Simulation summary

a-InGaZnO$_4$ obtained at a quenching rate of 270 K ps⁻¹, O atom (bonded to 2 In and 1 Zn; 2.86 Å from the defect) at an O vacancy holding one H (charge -1; as H on metal; the missing O was bonded to 1 In, 1 Ga and 2 Zn; nearest metals Ga at 1.9 Å, Zn at 2.4 Å, Zn at 2.5 Å, In at 2.9 Å and Ga at 3.4 Å)
functional: HSE06 on r²SCAN geometries
remark: such values missed their lab check; a learned potential made the glass; it may ionize in a larger cell; metals trap two of the electrons, and in HSE06 such forms are almost never as stable as charge +1
¹⁷O quadrupolar coupling constant C_Q: 4.46 MHz